{"formula": "MnFeIr4Co2", "sg": "Pmmm", "case": "SL with (m, n) = (1, 1)", "xc": "GGA-PBEsol", "mean separation ⟨d⟩ between iron and its 12 closest neighbors [Å]": 2.597}
{"formula": "Co8FeAg", "sg": "P2/c", "case": "SL with (m, n) = (2, 2)", "xc": "GGA-PBEsol", "mean separation ⟨d⟩ between iron and its 12 closest neighbors [Å]": 2.542, "mean separation ⟨d⟩ between silver and its 12 closest neighbors [Å]": 2.572}